DFT results

When the reaction O-BF2* + H2O → O-BF(OH)* + HF (co-reactant's ligand exchange; following O-H* + BF3 → O-BF2* + HF; the grafted B is bonded to one O of the surface) on OH-terminated α-cristobalite SiO₂(101) with 4.9 OH nm⁻² as single silanols (cell area 1.63 nm²) is calculated with rev-vdW-DF2//r²SCAN+rVV10 (remark: r2SCAN+rVV10 missed its lab check on barriers), the activation barrier (from the adsorbed state) is 0.72 eV, the transition-state energy (relative to the separated reactants) is -0.14 eV, the reverse barrier (from the adsorbed products) is 0.28 eV and the overall barrier (largest rise from any state to a later one, desorption included) is 0.91 eV. We ran HSE06-D3(BJ)//r²SCAN+rVV10 with a ωB97M-V cluster correction on the etch step (*Ge)(*GeF)GeF2 + HCl(g) → (*Ge)GeClF2 + *GeHF (HCl breaking the Ge-Ge chain bond; once the site has reacted with 1 F2) on F-terminated Ge(110) (one F per surface Ge atom) (cell area 1.36 nm²) (remark: r2SCAN+rVV10 missed its lab check on barriers) and found that its activation barrier (from the adsorbed state) is 1.70 eV, its transition-state energy (relative to the separated reactants) is 1.34 eV and its reverse barrier is 1.68 eV. When the etch step (*N)2SiF2 + HF(g) → (*N)SiF3 + *NH (HF breaking the Si-N back bond, with a neighbouring group of the surface as the proton's relay; once the site has reacted with 1 HF) on β-Si3N4(10-10) with 4.5 NH2 and 4.5 NH per nm² (1.32 nm² cell) is calculated with RPBE//r²SCAN+rVV10 (remark: r2SCAN+rVV10 missed its lab check on barriers), the activation barrier (from the adsorbed state) is 1.53 eV, the transition-state energy (relative to the separated reactants) is 0.97 eV and the reverse barrier is 1.63 eV. When the etch step (*Ge)(*Si)(*SiH)GeH + HCl(g) → (*Ge)(*Si)GeHCl + *SiH2 (HCl breaking the Ge-Si dimer bond) on hydrogen-passivated Si₀.₅Ge₀.₅(100)-2×1 surface with a single H bonded to every dimer atom (at the Ge initially bonded to H (1.54 Å), Si (2.40 Å), Si (2.46 Å) and Ge (2.44 Å), breaking its 2.46 Å bond, 1.22 nm² cell) is calculated with rev-vdW-DF2//r²SCAN+rVV10 (remark: r2SCAN+rVV10 missed its lab check on barriers; a lower path may exist; one random arrangement of the alloy), the activation barrier (from the adsorbed state) is 1.35 eV, the transition-state energy (relative to the separated reactants) is 1.14 eV, the reverse barrier is 1.82 eV and the overall barrier (largest rise from any state to a later one) is 1.35 eV. When the etch step (*O)2(*SiCl)SiCl → the surface without it + SiCl2(g) (SiCl2 leaving, with its neighbour's Cl; O inserted in two of its back bonds) on Si(100)(2×1) with two Cl atoms per dimer (one on each Si) (cell area 1.18 nm²) is calculated with HSE06-D3(BJ)//r²SCAN+rVV10 (remark: r2SCAN+rVV10 missed its lab check on barriers; a spin crossing wasn't calculated; for the first to leave a perfect terrace; its electronic state is in doubt; other bonds change too; the products lie above the transition state; the saddle covers only part of the step), the activation barrier is 3.12 eV. We ran rev-vdW-DF2//r²SCAN+rVV10 on the reaction Si3H8(g) → SiH(SiH3)2* + H* (dissociative adsorption; SiH(SiH3)2 goes to the Sn atom and H to the Ge atom) at the two atoms of one dimer (bare Ge and bare Sn) on unpassivated, adsorbate-free Ge(001) surface, 2×1 (2.56 nm² supercell) (remark: r2SCAN+rVV10 missed its lab check on barriers; a lower path may exist; the saddle covers only part of the step) and found that its activation barrier (from the adsorbed state) is 0.58 eV and its transition-state energy (relative to the separated reactants) is -0.05 eV.